* amorphous GaZnO_x (Ga/Zn = 5/1), Ga atom (bonded to 4 O; 3.96 Å from the defect) at interstitial H (charge -1; as H on metal; nearest metals Ga at 1.7 Å, Zn at 1.7 Å, Ga at 3.0 Å, Ga at 3.1 Å and Ga at 3.2 Å): r2SCAN (remark: such values missed their lab check; a learned potential made the glass; usually not the lowest form at this charge; includes a lasting rearrangement of the glass) NQCC C_Q for Ga-71 15.6 MHz, electric field gradient asymmetry parameter 0.86
* amorphous In-Ga-Zn-O (In:Ga:Zn = 1:2:1), Ga atom (bonded to 4 O; 3.85 Å from the defect) at interstitial H (charge -1; as a hydroxyl; nearest metals In at 2.5 Å, Zn at 2.6 Å, In at 2.7 Å, In at 2.7 Å and Zn at 2.8 Å): HSE06 on r2SCAN geometries (remark: such values missed their lab check; a learned potential made the glass; it may ionize in a larger cell; metals trap two of the electrons, and in HSE06 such forms are almost never as stable as charge +1; includes a lasting rearrangement of the glass) NQCC C_Q for Ga-71 23.2 MHz
* amorphous In-Ga-Zn-O (In:Ga:Zn = 2:3:1), Ga atom (bonded to 4 O at 1.84 to 1.91 Å), no defects, quench #8: LAK on r2SCAN geometries (remark: such values missed their lab check; a learned potential made the glass) NQCC C_Q for Ga-71 11.5 MHz
* amorphous InGaO_x (In/Ga = 1/5), Ga atom (bonded to 4 O at 1.81 to 1.89 Å) (the higher in coupling of 2 such), no defects, quench #4: LAK on r2SCAN geometries (remark: such values missed their lab check; a learned potential made the glass) NQCC C_Q for Ga-71 18.6 MHz
* amorphous Ga2O3, Ga atom (bonded to 5 O; 2.89 Å from the defect) at interstitial H (charge +1; as a hydroxyl; nearest metals Ga at 2.5 Å, Ga at 2.5 Å, Ga at 2.8 Å, Ga at 2.9 Å and Ga at 3.2 Å): r2SCAN (remark: such values missed their lab check; a learned potential made the glass; includes a lasting rearrangement of the glass) NQCC C_Q for Ga-71 16.8 MHz, electric field gradient asymmetry parameter 0.57
* amorphous InGaO_x (In/Ga = 1/2), Ga atom (bonded to 4 O; 2.98 Å from the defect) at interstitial H (charge -1; as H on metal; nearest metals In at 1.7 Å, In at 2.3 Å, Ga at 3.0 Å, In at 3.1 Å and Ga at 3.1 Å): LAK on r2SCAN geometries (remark: such values missed their lab check; a learned potential made the glass; usually not the lowest form at this charge) NQCC C_Q for Ga-71 -23.3 MHz
* amorphous GaZnO_x (Ga/Zn = 2/1), Ga atom (bonded to 4 O at 1.83 to 1.91 Å), no defects, quench #4: LAK on r2SCAN geometries (remark: such values missed their lab check; a learned potential made the glass) NQCC C_Q for Ga-71 18.2 MHz
* amorphous In-Ga-Zn-O (In:Ga:Zn = 1:4:1), Ga atom (bonded to 5 O; to 4 O without the defect; 3.58 Å from the defect) at an O vacancy (charge 0; the missing O was bonded to 1 In, 1 Ga and 1 Zn; nearest metals Ga at 1.5 Å, In at 1.6 Å, Zn at 2.2 Å, Ga at 3.3 Å and Ga at 3.6 Å): HSE06 on r2SCAN geometries (remark: such values missed their lab check; a learned potential made the glass) NQCC C_Q for Ga-71 -23.1 MHz
* amorphous GaZnO_x (Ga/Zn = 1/1), Ga atom (bonded to 5 O; 3.38 Å from the defect) at an O vacancy holding two H (charge 0; as two H on metals; the missing O was bonded to 2 Ga and 1 Zn; nearest metals Ga at 1.7 Å, Ga at 2.0 Å, Zn at 2.4 Å, Zn at 3.0 Å and Zn at 3.3 Å): r2SCAN (remark: such values missed their lab check; a learned potential made the glass) NQCC C_Q for Ga-71 -19.0 MHz, electric field gradient asymmetry parameter 0.78